DFT results

[r2SCAN+rVV10] SnZrO3 [No. 148]: calculated minimum direct band gap with spin-orbit coupling = 3.11 eV
[r2SCAN+rVV10] AuPb2I7 [No. 2]: calculated minimum direct band gap with spin-orbit coupling = 1.02 eV
[r2SCAN+rVV10] GaAgTeSe [No. 24]: calculated minimum direct band gap with spin-orbit coupling = 0.67 eV
[DFT-r2SCAN] ordered Sn0.5Ge0.5F3 [No. 225]: calculated minimum direct band gap with spin-orbit coupling = 4.61 eV
[r2SCAN+rVV10] Al2TeSCl2 [No. 8]: calculated minimum direct band gap with spin-orbit coupling = 2.70 eV
[r2SCAN+rVV10] ordered CdTe0.5Se0.25S0.25 [No. 121]: calculated minimum direct band gap with spin-orbit coupling = 0.72 eV
[DFT-r2SCAN] SnCa2O2S2 [No. 12]: calculated minimum direct band gap with spin-orbit coupling = 2.77 eV
[DFT-r2SCAN] WMg2CaN4 [No. 31]: calculated minimum direct band gap with spin-orbit coupling = 3.89 eV
[DFT-r2SCAN] BeHgS2 [No. 122]: calculated minimum direct band gap with spin-orbit coupling = 1.88 eV
[r2SCAN+rVV10] In2Te2Se [No. 9]: calculated minimum direct band gap with spin-orbit coupling = 1.13 eV
[DFT-r2SCAN] In4SnS8 [R3m]: calculated minimum direct band gap with spin-orbit coupling = 0.79 eV [experiment: In4SnS8 (Fd-3m): band gap 2.0 eV (approximate)]
[r2SCAN+rVV10] In2GeTe4 [I-4]: calculated minimum direct band gap with spin-orbit coupling = 1.20 eV